ScMn$_6$Si$_6$ (space group P6/mmm, #191) / r2SCAN / E$_{form}$: -0.4 eV/atom
Mg2SnSe4 (space group I-4) / r²SCAN+rVV10 / E$_{form}$: -1.0 eV/atom
half-Heusler LiMgSb (space group F$\bar{4}$3m, #216) / r2SCAN / E$_{form}$: -0.5 eV/atom
Zr$_7$NbO$_{16}$ (space group P1, #1) / r2SCAN / E$_{form}$: -3.6 eV/atom
BaPbSi$_2$O$_6$ (space group P2$_1$, #4) / r2SCAN / E$_{form}$: -2.8 eV/atom
Ni$_3$Pd (space group I4/mmm, #139) / r2SCAN / E$_{form}$: 0.0 eV/atom
LaRhCu (space group Pnma) / revTPSS / E$_{form}$: -0.3 eV/atom
ternary skutterudite Ge$_3$Ir$_2$S$_3$ (space group R$\bar{3}$, #148) / r2SCAN / E$_{form}$: -0.6 eV/atom
Fe$_3$Ni$_{12}$Rh (space group P4/mmm, #123) / r2SCAN / E$_{form}$: -0.1 eV/atom
In$_{11}$VW$_{12}$O$_{48}$ (space group Cmmm, #65) / r²SCAN+U / E$_{form}$: -2.1 eV/atom
CdBeSe$_2$ (space group Pna2$_1$, #33) / r²SCAN+rVV10 / E$_{form}$: -0.8 eV/atom
LuIrSi (space group Pnma, #62) / r2SCAN / E$_{form}$: -1.2 eV/atom